InMgNSc$_{2}$ in P4/mmm, neutral H$_{\mathrm{i}}$, 30-atom cell by LDA -> density of states within about 0.4 eV of the Fermi level 0.273 states/eV per atom
BiInS$_{2}$(010) surface in C2/m, 9.3 Å film by PBEsol -> work function 4.65 eV
Au$_{2}$Ga$_{2}$HfLa in P$\bar{6}$m2 by PBEsol -> bulk modulus 108 GPa
CoCu$_{2}$Pt(110) surface in P4mm, 5.6 Å film by PBEsol -> work function 5.07 eV
Ba$_{2}$Bi$_{2}$O$_{2}$Te$_{3}$(010) surface in C2/m, 8.7 Å film by r²SCAN -> surface energy 0.46 J/m2
La$_{3}$NSeTe(010) surface in P2$_{1}$/m, 4.2 Å film by r²SCAN -> mean distance to the nearest neighbour 2.614 Å, distance between the film's outermost nuclei 3.694 Å, shortest distance between two atoms 2.153 Å
Cu$_{3}$Ga$_{2}$Sc in P6$_{3}$/mmc by r²SCAN -> formation energy -0.32 eV/atom
In$_{3}$NiRh$_{2}$Y$_{3}$ in P$\bar{6}$2m by PET-OMat-S (machine-learned potential) -> volume 21.0 Å³/atom
Fe$_{4}$ScV in F$\bar{4}$3m by PBEsol+DMFT -> largest lasting moment of a d shell in the paramagnet 1.064 μB, largest instantaneous moment of a d shell 2.213 μB
S$_{4}$TaW in Pmmn, neutral V$_{\mathrm{S}}$ (next to 2 Ta and 1 W), 24-atom cell by HISS -> density of states within about 0.4 eV of the Fermi level 0.172 states/eV per atom
Mo$_{2}$RuV$_{3}$ in P4/mmm by PET-OMat-S (machine-learned potential) -> formation energy -0.20 eV/atom
Pt$_{2}$Se$_{6}$Sn in P$\bar{3}$1m, atomically thin sheet, 1 layer by HSE06+BSE -> binding energy of the lowest direct exciton 0.672 eV, energy of the lowest bright exciton 1.798 eV